DFT results

| crystal | space group | method | remark | mean atomic volume [Å^3/atom] |
|---|---|---|---|---|
| Zn2Sc | P6_3/mmc | PBEsol | - | 16 |
| Zn2NbTa | P4mm | r2SCAN+D3(BJ)+SOC | - | 16 |
| WCrN2 | R3m | r2SCAN | not the ground state | 10 |
| Ga6NSb2PAs2 | Pm | PBEsol | - | 22 |